Task: estimate the r²SCAN result for Sc5TiAs6 (space group C2/m).
Answer: density of states at the Fermi level 0.24 per eV per atom

Q: What does r²SCAN give for intermetallic TiNb$_{12}$Al$_3$ (space group Pmmm, no. 47)?
A: The average interband dielectric loss factor ε″ over the 800–2500 nm band is 60.

Q: What does HSE give for InCrUO6 (space group P-31c)?
A: The calculated E$_g$ is 2.9 eV.

Task: estimate the r²SCAN+rVV10 result for Sr4BiAsI2 (space group P2/m).
Answer: calculated minimum direct band gap 1.20 eV and calculated E$_g$^SOC 0.89 eV

Q: What does r²SCAN+U give for Cu3CoO6 (space group Cmmm)?
A: The worst-axis ρ$_{0λ}$ is 53.1 ×10⁻¹⁶ Ω m² and the current spin polarization is 9 %.

Q: What does HSE give for TiRb$_2$Si$_6$O$_{15}$ (space group Cc, no. 9)?
A: The calculated E$_g$ is 5.5 eV.

Q: What does HSE give for the strontium gallium nitride Sr$_3$Ga$_3$N$_5$ (space group P-1, no. 2)?
A: The calculated minimum direct band gap is 2.56 eV and the calculated E$_g$^SOC is 2.56 eV.

Task: estimate the r²SCAN result for intermetallic Y$_2$AuIn (space group Fm-3m, no. 225).
Answer: σ$_{abs}$/V for a small spherical nanoparticle in water at λ = 400–700 nm 17 μm²/μm³ and σ$_{abs}$/V for a small spherical nanoparticle in water at λ = 700–1350 nm 8.0 μm²/μm³

Q: What does r²SCAN shifted to the HSE06 gap give for La2NH3 (space group C2/m)?
A: The 589 nm refractive index along an indicatrix axis inclined at 25° to a is 2.52, the real part of the refractive index for E ∥ b at 589 nm is 2.54 and the principal index of refraction at λ = 589 nm with vibration direction 35° from c is 2.56.

Task: estimate the r²SCAN result for intermetallic Fe$_4$Ni$_5$ (space group I4/mmm, no. 139).
Answer: imaginary part of the interband dielectric function at 3 eV 15 and imaginary part of the interband dielectric function at 5 eV 5.1

Task: estimate the HSE result for KRbSiSe$_3$ (space group C2/m, no. 12).
Answer: calculated E$_g$ 2.8 eV

Q: What does r²SCAN+U give for Pb5Ti5O14 (space group P1)?
A: The C$_{44}$ is 47.0 GPa, the C$_{55}$ is 52.0 GPa, the C$_{66}$ is 35.3 GPa, the C$_{14}$ is 19.3 GPa, the C$_{15}$ is 17.7 GPa and the C$_{16}$ is -28.4 GPa.

Task: estimate the r²SCAN+rVV10 result for the radium phosphide Ra$_3$P$_4$ (space group Fdd2, no. 43).
Answer: formation energy per atom -1.0 eV per atom

Q: What does r²SCAN+rVV10 give for C$_{12}$H$_9$I$_2$N$_3$Pb (space group Cc, no. 9)?
A: The electron effective mass for density of states calculations is 7.5 m0, the effective density of states in the conduction band at 300 K is 5.2e+20 cm⁻³, the energy separation to the next conduction band is 0.00 eV, the hole mass is 2.8 m0, the density of states effective mass of holes is 2.4 m0 and the effective density of states for holes at T = 300 K is 9.3e+19 cm⁻³.

Q: What does r²SCAN give for the calcium palladium bismuth antimonide Ca$_2$Pd$_4$BiSb$_3$ (space group P-4m2, no. 115)?
A: The density of states at the Fermi level is 0.37 per eV per atom.

Task: estimate the r²SCAN result for the manganese protactinium oxide MnPaO$_5$ (space group C2/c, no. 15).
Answer: modulus of the Mn atomic spin moment with SO coupling 2.28 Bohr magnetons and total spin magnetic moment with spin-orbit coupling 2.07 μB per formula unit

Q: What does r²SCAN shifted to the HSE06 gap give for the barium copper fluoride BaCu$_2$F$_8$ (space group I-4, no. 82)?
A: The refractive index at 589 nm (E ⊥ c) is 1.75 and the n$_c$(589 nm) is 1.54.

Task: estimate the r²SCAN result for Sr2MgPt4Sb3 (space group P-4m2).
Answer: lightness in the CIE L*a*b* color space 75, color coordinate a* -4, CIELAB b* (+ yellow, − blue) 7 and chroma C* 8

Task: estimate the r²SCAN result for intermetallic Y$_2$Mg$_3$In (space group Fmmm, no. 69).
Answer: Y 4d PDOS at E$_F$ (states/eV/Y atom) 1.30, In 5s PDOS at E$_F$ (states/eV/In atom) 0.012 and In 5p PDOS at E$_F$ (states/eV/In atom) 0.49

Task: estimate the r²SCAN+rVV10 result for Sr3Sn2N2 (space group P21/m).
Answer: ε$_1$ at 633 nm 9.9 and ε″(633 nm) 6.9

Task: estimate the r²SCAN result for LaCoH4 (space group Cmcm).
Answer: number of electrons in occupied 1s states per H atom 1.2 and band center ε_1s − E$_{VBM}$ of occupied H states -5.36 eV

Task: estimate the r²SCAN result for intermetallic Ag$_5$Au$_2$Sn (space group Pbam, no. 55).
Answer: worst-axis ρ$_{0λ}$ 14.3 ×10⁻¹⁶ Ω m²

Q: What does r²SCAN give for intermetallic PtAu$_2$Zn$_2$ (space group Cmmm, no. 65)?
A: The σ$_{abs}$/V for a small spherical nanoparticle in water at λ = 400–700 nm is 22 μm²/μm³ and the σ$_{abs}$/V for a small spherical nanoparticle in water at λ = 700–1350 nm is 4.2 μm²/μm³.

Task: estimate the r²SCAN result for Y4Pd3 (space group R-3m).
Answer: atomic volume 24 A^3/atom